elementary hydrogen diffusion step from O to O past Sc occupying the Si(IV) position in noncrystalline SiO₂ at an applied strain of +5.0% (structural model A, site 12, Si-O-Si bridges of 123° and 154°) | HSE06 (CP2K, on relaxed structures, test path: True) | energy difference for the hop (final minus initial): 0.582 eV | migration energy barrier: 0.851 eV
As substituting for Si in plane 4 (site 2, 4 Si neighbors) at the a-Ti₀.₅₀Si₀.₅₀/Si interface, sample 11 | PET-MAD (a learned potential, unrelaxed) | segregation energy E_seg from the bulk: 0.0506 eV